Simulation summary

gas-phase reaction SnH2(NH3) → SnH2 + NH3
functional: ωB97M(2)//PBE0-D3(BJ)
remark: not checked against measurements
ΔH_diss(298 K) of the bond: 83.2 kJ mol⁻¹

CHCHC* dissociation to CHC* + CH* on Si-precovered CoSi(100) (Co/Si termination, 16.2 Si adatoms nm⁻²), surface cell area 1.17 nm²
functional: harmonic transition-state theory on optB88-vdW//rev-vdW-DF2
remark: the same calculation in rev-vdW-DF2 missed its lab check on clean surfaces' barriers; the surface itself rearranges; the layer rearranges into a lower form than its reference; the layer is metastable; only an estimate, as no saddle converged
log10 k_fwd (s⁻¹) at 200 °C: -0.3
log10 k_fwd (s⁻¹) at 300 °C: 2.1
log10 k_fwd (s⁻¹) at 400 °C: 3.8
log10 of the reverse reaction rate per site in s⁻¹ at unit coverages and 300 °C: -3.9

bare (110) face of tungsten, bis(ethylcyclopentadienyl)ruthenium adsorbed on a full inhibitor layer of pyridine (bound by pyridine → C5H4N* + ½ H2; 4.7 per nm²), 1.48 nm² supercell
functional: r2SCAN+rVV10
shortest distance from the molecule's C to an inhibitor's H: 2.63 angstrom
vertical distance of the precursor's Ru above the undisturbed layer's highest heavy atom: 3.1 angstrom
Bader net charge of the adsorbate: 0.01 e

TiClI3···AlCl2I product complex formed by gas-phase ligand exchange between TiI4 and AlCl3, calculated as a singlet
functional: ωB97X-D3(BJ)
d(Ti–I) for the bond broken by the reaction: 4.73 angstrom
Mayer bond order of the Ti–I bond broken in the reaction: 0.00
d(Al–Cl) for the bond broken by the reaction: 2.22 angstrom
Mayer bond order of the Al–Cl bond broken in the reaction: 0.74
Ti–Cl distance (bond formed in the reaction): 2.46 angstrom
Mayer bond order of the new Ti–Cl bond made by the reaction: 0.61

a-InGaZnO (In:Ga:Zn = 1:1:2), Zn atom (bonded to 4 O at 1.93 to 2.11 Å), non-defective cell, melt-quench realization 1
functional: r2SCAN with semicore states
remark: such values missed their lab check; a learned potential made the glass
⁶⁷Zn quadrupole coupling constant (C_Q): 32.7 MHz

polar orthorhombic (Pca21) HfO2 with Mg on 6.25% of the cation sites and Ta on 12.5% of the cation sites, σ = 0, single SQS configuration, Hf26Ta4Mg2O64
functional: PBEsol
mean static dielectric constant at fixed strain: 23.5
ε_11^S (static, a = long axis): 20.9
κ along b (static, fixed strain): 25.9
static relative permittivity ε_r along the polar c-axis at constant strain: 23.6

the gas-phase dissociative electron attachment e⁻ + C6H5Br → C6H4Br (SMILES Brc1[c]cccc1) + H⁻, parent molecule: bromobenzene
functional: r2SCAN-D4//ωB97X-D3(BJ)
remark: not checked against measurements
thermochemical threshold E_th(0 K): 3.94 eV

F-for-O substitution in amorphous In-Ga oxide with 1 In to every 5 Ga, in place of an O atom that was bonded to Ga at 1.84 and 1.87 Å and In at 2.09 Å, Fermi level at the bottom of the conduction band, with 1/2 F2 and 1/2 O2 as references
functional: HSE06 (relaxed in HSE06)
remark: a learned potential made the glass; not checked against measurements; one site in one model
E_f (q = -1): 0.29 eV

β-Si3N4 [P63/m], Os on Si's site, in its lowest form at each charge
functional: DD-r2SCAN
remark: the supercell may bias an open shell's anisotropy; not checked against measurements
lowest principal elastic dipole moment at charge -1 and E_F = E_v (positive sign: defect expands the lattice): 1.8 eV
P_2 (principal elastic dipole components ordered P_1 ≤ P_2 ≤ P_3, positive = expansive), q = -1, E_F = E_VBM: 14.4 eV
highest principal component of the elastic dipole tensor, P_max (charge state -1, Fermi level at the valence band maximum, positive for expansion of the host): 23.5 eV

*CH3NH → *CH2NH + *H on the Al/Sc-terminated Al3Sc(111) facet
functional: r2SCAN+rVV10//rev-vdW-DF2
remark: not checked against measurements
ΔE of reaction with adsorbates at infinite separation: -0.20 eV

short-circuited TiN(111)/Pca2_1-Hf0.5Zr0.5O2(001)/TiN(111) heterostructure with each electrode terminated by its Ti plane, 8 cation planes thick, ordered alloy, at -2% biaxial strain, rock-salt TiN strained to fit the film, abrupt single-domain model, polarization counted from cubic fluorite, planes counted from the interface that the polarization points away from
functional: r2SCAN+rVV10
remark: not checked against measurements
mean net Bader charge on the cations of cation layer 7: 2.62 e
mean net Bader charge on the cations of cation layer 8: 1.84 e

dissociation of adsorbed MoO2Cl2 into adsorbed MoOCl2 and O on NH-precovered Mo(110) (7.1 NH per nm²), surface cell area 1.12 nm²
functional: harmonic transition-state theory on r2SCAN+rVV10//rev-vdW-DF2
remark: the same calculation in rev-vdW-DF2 missed its lab check on clean surfaces' barriers; the layer has a lower arrangement that the search missed; the layer rearranges into a higher form than its reference, and a lower one may exist; the search may have missed a lower arrangement of the layer; may be too fast, as any rise to the separated fragments isn't counted
log10 of the reactive sticking probability at 300 °C, assuming no blocking by the layer: 0.0